At the DFT (r2SCAN) level, BaCaMgAu2 (I-4m2) shows a resistivity–mean free path product along the worst axis of 20.0 ×10⁻¹⁶ Ω m².
At the DFT (r2SCAN) level, tetragonal Mn4Nb5P4 (I4/m) shows a resistivity–mean free path product along the worst axis of 28.1 ×10⁻¹⁶ Ω m².
According to DFT (r2SCAN), orthorhombic Ca2FeRhSn4 (Amm2) has a resistivity–mean free path product along the worst axis of 31.0 ×10⁻¹⁶ Ω m² and a spin polarization of the current of 41 %.
According to DFT (r2SCAN), orthorhombic InNdNi2 (Pmma) has a resistivity–mean free path product along the worst axis of 21.3 ×10⁻¹⁶ Ω m².
According to DFT (r2SCAN), tetragonal MgNbNi6 (P4/mmm) has a resistivity–mean free path product along the worst axis of 37.6 ×10⁻¹⁶ Ω m² and a spin polarization of the current of -8 %.
According to DFT (r2SCAN), hexagonal Al3AuIrNiZr3 (P-6) has a resistivity–mean free path product along the worst axis of 409 ×10⁻¹⁶ Ω m².
According to DFT (r2SCAN), Mn2CoGe (Imm2) has a resistivity–mean free path product along the worst axis of 55.0 ×10⁻¹⁶ Ω m².
At the DFT (r2SCAN) level, monoclinic AgInLa2Rh (P21/m) shows a resistivity–mean free path product along the worst axis of 38.3 ×10⁻¹⁶ Ω m².
At the DFT (r2SCAN) level, orthorhombic Cr6NbV5 (Immm) shows a resistivity–mean free path product along the worst axis of 9.69 ×10⁻¹⁶ Ω m² and a spin polarization of the current of -19 %.
According to DFT (r2SCAN), tetragonal Mg4NiRh (I422) has a resistivity–mean free path product along the worst axis of 18.6 ×10⁻¹⁶ Ω m².
At the DFT (r2SCAN) level, LaNi2RuGa4 (R-3m) shows a resistivity–mean free path product along the worst axis of 37.7 ×10⁻¹⁶ Ω m².
At the DFT (r2SCAN) level, Mg2Hf3Ag2 (Cmmm) shows a resistivity–mean free path product along the worst axis of 32.7 ×10⁻¹⁶ Ω m².
According to DFT (r2SCAN), tetragonal Ag7MgSr2 (P-4m2) has a resistivity–mean free path product along the worst axis of 16.6 ×10⁻¹⁶ Ω m².
At the DFT (r2SCAN) level, tetragonal BiPd4Sn3Sr2 (P-4m2) shows a resistivity–mean free path product along the worst axis of 45.6 ×10⁻¹⁶ Ω m².
At the DFT (r2SCAN) level, Nb14MoGa (P4/mmm) shows a resistivity–mean free path product along the worst axis of 7.89 ×10⁻¹⁶ Ω m².
At the DFT (r2SCAN) level, VCrB4 (P6/mmm) shows a resistivity–mean free path product along the worst axis of 18.3 ×10⁻¹⁶ Ω m².